DFT results

transition-state theory on RPBE//r²SCAN+rVV10 gives the reaction O-HfCl3* + H2O → O-HfCl2(OH)* + HCl (co-reactant's ligand exchange; following O-H* + HfCl4 → O-HfCl3* + HCl; the grafted Hf is bonded to one O and one OH of the surface) on amorphous HfO2 surface bearing 6.7 OH groups per nm² (lateral cell area of 1.19 nm²) (remark: r2SCAN+rVV10 missed its lab check on barriers; one patch of a glass that a learned potential made; the barrier may be largely the molecule's release from another site; the products lie above the transition state) a log10 of the reaction rate per free site in s⁻¹ from the gas at 1 Torr and 100 °C of -2.1, a log10 of the reaction rate per free site in s⁻¹ from the gas at 1 Torr and 200 °C of -1.2, a log10 of the reaction rate per free site in s⁻¹ from the gas at 1 Torr and 300 °C of -0.6, a log10 of the reaction rate per free site in s⁻¹ from the gas at 1 Torr and 400 °C of -0.2, a log10 of the rate constant in s⁻¹ from the adsorbed state at 100 °C of 4.9 and a log10 of the rate constant in s⁻¹ from the adsorbed state at 200 °C of 6.5.

GGA-PBEsol predicts that interstitial B at the Σ3 (112)[1-10] symmetric tilt grain boundary in fluorite CoSi2 (one segregated atom for every 1.04 nm² of boundary) (remark: not checked against measurements) has an interstitial segregation energy from bulk CoSi2 at the lowest-energy segregation site (negative if exothermic) of -1.51 eV.

HSE06 on r²SCAN geometries predicts that an O atom (bonded to 1 In, 2 Ga and 1 Zn; 3.84 Å from the defect) at interstitial H (charge -1; as H on metal; nearest metals In at 1.9 Å, In at 2.0 Å, Ga at 2.8 Å, Ga at 3.0 Å and In at 3.3 Å) in a-InGaZnO (In:Ga:Zn = 2:2:1) (remark: such values missed their lab check; a learned potential made the glass; usually not the lowest form at this charge) has a C_Q (e²qQ/h) of ¹⁷O of 3.35 MHz.

HSE06 on r²SCAN geometries gives an O atom (bonded to 2 In and 1 Ga; 2.77 Å from the defect) at an O vacancy holding two H (charge 0; as two H on metals; the missing O was bonded to 1 In, 1 Ga and 1 Zn; nearest metals Ga at 2.0 Å, Zn at 2.2 Å, In at 2.2 Å, Ga at 3.0 Å and Zn at 3.7 Å) in amorphous InGaZnO4 of low density (4.75 g/cm³) (remark: such values missed their lab check; a learned potential made the glass) a C_Q (e²qQ/h) of ¹⁷O of 4.69 MHz.

CCSD(T)//ωB97X-D3(BJ) gives the PtCl3 + Cl channel of gas-phase PtCl4 dissociation (remark: not checked against measurements) a dissociation energy at 0 K of 1.70 eV.

one-shot HSE06 on r²SCAN+rVV10 orbitals and geometries predicts that a free-standing rutile (P42/mnm) TiO2(100) slab with 6 cation layers (2×2 supercell, 3 HCl adsorbed on each surface per 54 Å² cell) (remark: this method missed its lab check; sensitive to the arrangement of H; the k-mesh can miss a band edge) has a bulk-based ionization potential (IP) of the surface with higher E_vac of 8.83 eV and an ionisation potential from the bulk valence band maximum at the lower-vacuum-level face of 8.76 eV.

ωB97X-D3(BJ) gives gaseous SiFClBrI⁺ (doublet, cation of: bromochlorofluoroiodosilane) a Hirshfeld charge on Si of 0.45 e, a Hirshfeld charge on F of -0.13 e, a Hirshfeld charge on Cl of 0.05 e, a Hirshfeld charge on Br of 0.17 e, a Hirshfeld charge on I of 0.46 e and an integrated spin density on the Si atom (Hirshfeld partitioning) of 0.01.

CCSD(T)//ωB97X-D3(BJ) gives the gas-phase dissociative electron attachment e⁻ + SnMe2(SiH3) → SnMe2 + SiH3⁻ (remark: not checked against measurements) a minimum energy thermochemically required for the reaction at 0 K of 0.23 eV.